Calculated properties

In experiments on Ti2Bi2O7 (Fd-3m), the band gap is 2.9 eV (powder). According to DFT-r2SCAN, cubic pyrochlore Ti2Bi2O7 has a calculated band gap of 3.1 eV. At the DFT-HSE06 level, indium tin bromide (InSnBr3) [R3c] shows a calculated band gap of 3.2 eV. At the DFT-r2SCAN level, bismuth platinum telluride (BiPt2Te3) [P-3m1] shows a calculated band gap of 0.0 eV. According to r2SCAN+U, yttrium titanium oxide (YTi2O5) [Pmn21] has a calculated band gap of 0.9 eV. According to DFT-HSE06, ZrFeSbO6 [P312] has a calculated band gap of 3.6 eV. According to DFT-HSE06, neodymium gallium antimonide (NdGaSb2) [I-42d] (remark: 4f levels left out) has a calculated band gap of 0.0 eV. According to DD-RSH-CAM with spin-orbit coupling, CdAg2SiSe4 [I-42m] has a calculated band gap of 1.8 eV. According to DFT-HSE06, HSiAsO3 [Pnma] has a calculated band gap of 6.1 eV. At the DFT-HSE06 level, Sb3AsS6 [Pmc21] shows a calculated band gap of 1.4 eV. At the DFT-r2SCAN level, Ti3CO3 [P21/m] shows a calculated band gap of 0.0 eV. At the r2SCANh level, HfCd8Sn3Ge4P16 [I-4] shows a calculated band gap of 1.8 eV. At the DFT-HSE06 level, LaCO [C2/m] shows a calculated band gap of 4.5 eV. According to DFT-PBEsol, L12 Zn3Nb has a calculated band gap of 0.0 eV. According to r2SCAN+rVV10, cubic carnegieite AlNaSiO4 has a calculated band gap of 5.1 eV. According to HSE06+D3, half-Heusler BeLiSb has a calculated band gap of 1.5 eV. According to DFT-HSE06, Sb8Te9 [R-3m] has a calculated band gap of 0.1 eV.